When a (112̄0) slab of cesium nickel chloride CsNiCl₃ [P6₃/mmc] (14.2 Å film) is calculated with vdW-DF2, the VBM depth below vacuum is 5.43 eV.
When a (112̄0) slab of magnesium mercury zinc telluride MgHgZnTe₃ [P3m1] (4.5 Å film) is calculated with PBEsol, the VBM depth below vacuum is 5.41 eV.
When a (100) slab of indium aluminum arsenide In₂AlAs₃ [I4̄m2] (4.2 Å film) is calculated with PBEsol, the VBM depth below vacuum is 5.20 eV.
We ran PBEsol on the scheelite-type NaO₄I (001) surface (8.8 Å film) and found that its VBM depth below vacuum is 8.22 eV.
When a slab model of the (101̄0) surface of strontium magnesium hydride Sr₂MgH₆ (about 9 Å thick (on the ordered crystal's own axes), with I for the outermost H) is calculated with r2SCAN, the VBM depth below vacuum is 5.45 eV.
We ran RPBE on the (100) surface of CdHgS2 [Pmn21] (8.3 Å film) and found that its VBM depth below vacuum is 5.80 eV.
We ran PBE on the (10-10) surface of 4H-SiC [P63mc] (10.7 Å film, hydrogen-capped) and found that its VBM depth below vacuum is 5.02 eV.
When the (11-20) surface of Sn5SSe4 [R-3m] (8.4 Å film) is calculated with PBEsol, the VBM depth below vacuum is 4.55 eV.
We ran PBE on a (112̄0) slab of gallium aluminum phosphide GaAl₂P₃ [P3m1] (3.9 Å film) and found that its VBM depth below vacuum is 5.89 eV.
When a (100) slab of magnesium cadmium oxide Mg₅CdO₆ [C2/m] (13.9 Å film) is calculated with r2SCAN, the VBM depth below vacuum is 4.58 eV.
When a 2D slab of platinum sulfide PtS₂ (under +2% of biaxial strain in its plane) is calculated with r2SCAN, the VBM depth below vacuum is 6.57 eV.
When a 2D slab of bismuth telluride Bi₂Te₃ [R3̄m] (2 layers) is calculated with PBE+D3(BJ), the VBM depth below vacuum is 4.96 eV. Measurements on Bi2Te3 (R-3m) find an ionisation energy of 5.3 eV (photoemission threshold).
We ran PBEsol on the Zn₂SeTe (112̄0) surface [R3m] (4.1 Å film) and found that its VBM depth below vacuum is 5.57 eV.
We ran LDA on the Sr₂Li₂CTe (100) surface [Pmn2₁] (8.2 Å film) and found that its VBM depth below vacuum is 2.71 eV.
When the Si₂CGe (100) surface [Pmn2₁] (6.5 Å film) is calculated with PBE, the VBM depth below vacuum is 5.05 eV.
We ran LDA on a 2D slab of Bi₃SbSeSTe₄ (remark: doubtful) and found that its VBM depth below vacuum is 5.36 eV.
We ran PBE+D3 on the Pb₃C₂Ge (112̄0) surface [P3m1] (4.0 Å film) and found that its VBM depth below vacuum is 4.51 eV.
When the rock-salt MgS (001) surface (10.4 Å film) is calculated with PBE, the VBM depth below vacuum is 5.60 eV.
We ran PBEsol on a niobium-for-titanium substitution (Nb_Ti) in a sheet of cadmium titanium chloride CdTiCl₆ (1 in 4) and found that its VBM depth below vacuum is 5.68 eV.
We ran PBE+D3(BJ) on the B1 ZnO (001) surface (8.5 Å film) and found that its VBM depth below vacuum is 5.14 eV. Measurements on ZnO (P63mc) find an ionisation energy of 7.82 eV (photothreshold).
When a sheet of BiSb3Se4Te2 [Pm] (1 layer) is calculated with PBE+D3(BJ), the VBM depth below vacuum is 5.50 eV.
When the marcasite FeTe₂ (001) surface [Pnnm] (7.7 Å film) is calculated with r2SCAN (remark: doubtful), the VBM depth below vacuum is 4.87 eV.
When a 2D slab of Al₂TeSe is calculated with r2SCAN, the VBM depth below vacuum is 5.77 eV.
We ran HSEsol on a 2D slab of BiSbSeTe₂ [P2₁/m] (1 layer) and found that its VBM depth below vacuum is 5.54 eV.